DFT results

| crystal | symmetry | system | functional | result |
|---|---|---|---|---|
| Pd2Ga3 | P-3m1 | - | r2SCAN | formation energy -0.54 eV/atom |
| ordered Sc0.25In0.25Al0.5N | #115 | external pressure of 5 GPa | LDA | computed band gap 2.08 eV |